Compound; Symmetry; Functional; Reflectance dip wavelength [nm]; dip reflectance [%]
Ta2Ni2Ru; P4/mbm; r2SCAN meta-GGA; 720; 48
Sr2Al2Ge2P; C2/m; r2SCAN meta-GGA; 560; 39
Au2AgGe; #123; r2SCAN meta-GGA; 410; 57
La5GaTe4; #87; r2SCAN+rVV10; 480; 20
Ru3IrGa4; #47; r2SCAN meta-GGA; 650; 29
Y2Ni4GeP3; #115; r2SCAN meta-GGA; 660; 44
CuZnSeS; #160; r2SCAN meta-GGA; 560; 4
LaMn3Ti4O12; #204; r2SCAN+U; 390; 14